crystal  system  method  remark  work function [eV]
NbW3S8  sheet  DFT-PBEsol  -  5.80
NbWTe4  sheet, +3% uniaxial strain in its plane, at right angles to a shortest lattice vector  r²SCAN+rVV10  -  5.11
SnZrS2Se2  atomically thin sheet  DFT-r2SCAN  -  6.24
MoVSeTe3  atomically thin sheet  DFT-PBE  doubtful  5.02
Ta3TiSe8  sheet  DFT (LDA)  -  5.17
NbSSe  atomically thin sheet  DFT-PBE  doubtful  5.59
Nb2Se3S  atomically thin sheet, under an in-plane biaxial strain of +2.25%  DFT-PBE  -  5.71
In2Te3  sheet, +2.25% biaxial strain in its plane  r²SCAN+D3(BJ)  -  5.71
Hf4S5Te2Se  atomically thin sheet  DFT-PBE  doubtful  4.93
MoTiSeTe3  atomically thin sheet  DFT-PBEsol  doubtful  5.12
MoWCdO6  atomically thin sheet  DFT (LDA)  -  4.87
vanadium(IV) sulfide (VS2)  atomically thin sheet, under an in-plane biaxial strain of +1.6%  DFT (LDA)  -  5.69
GeSb2Se4  atomically thin sheet, under an in-plane biaxial strain of +4.8%  DFT-HSE06  doubtful: the step to a band edge, which was taken from another method's bands, may not hold here  6.26
carbon (C)  atomically thin sheet, in-plane uniaxial ε = +1%, ⊥ shortest lattice translation, other dimensions kept constant  DFT-PBE  -  4.29
titanium(IV) selenide (TiSe2)  atomically thin sheet  DFT-PBE  -  5.33
CuGeO2  atomically thin sheet, same cell size and shape as CuSnO2  DFT-PBEsol  doubtful  5.19
VGe2As  sheet  r²SCAN+rVV10  doubtful  4.61
TiZrSe3Te  atomically thin sheet  DFT-PBE  doubtful  4.97
PbIn2GeI2  atomically thin sheet  DFT-PBE  doubtful  4.84
ReWS4  atomically thin sheet  DFT-PBE  -  4.32
NbCrS4  atomically thin sheet  DFT (LDA)  -  5.90
Ta2NiS4  atomically thin sheet  PBE+SOC  -  5.60
hafnium silicon telluride (HfSiTe)  atomically thin sheet, under an in-plane biaxial strain of +1%  BLYP  -  4.49
WTaS4  atomically thin sheet, under an in-plane biaxial strain of +3%  DFT-PBEsol  -  5.97
MoReS4  atomically thin sheet, uniaxial strain of -0.8% in the sheet plane, transverse to the shortest primitive vector  PBE+rVV10L  -  4.47
zirconium(I) chloride (ZrCl)  atomically thin sheet, under an in-plane biaxial strain of +1.6%  DFT (LDA)  -  4.03
SnHfSe4  atomically thin sheet  DFT-r2SCAN  -  6.05
Y2CNIBr  atomically thin sheet  DFT-PBE  doubtful  4.88
TiSSe  atomically thin sheet, uniaxial strain of -1.5% in the sheet plane, transverse to the shortest primitive vector  DFT-r2SCAN  -  5.48
TaVAs2Br2  atomically thin sheet  DFT-PBE  doubtful  3.89
Hf3VSSe7  sheet  BLYP  -  5.26
TaSe2  sheet  DFT-PBEsol  -  5.43